First-principles data

When Ga2CuAu4Sr in R-3m is calculated with PET-OMat-S (machine-learned potential), the modulus of rigidity (Hill average) is 16.60 GPa, the VRH-averaged elastic modulus E is 45.91 GPa, the elastic stiffness c11 is 115.7 GPa, the elastic stiffness c12 is 67.01 GPa, the elastic stiffness c13 is 43.48 GPa and the elastic stiffness c33 is 73.76 GPa.
When neutral Hf_{Zr} (site 3 of 3) in NbZr3HfN5 in I4mm (50-atom supercell) is calculated with HSE06 (remark: doubtful: the cells may differ in a second way, such as a distortion that only some of them made, so their differences needn't come from the stated change), the mean density of states in a window of roughly ±0.4 eV centred on EF is 0.247 states/eV per atom.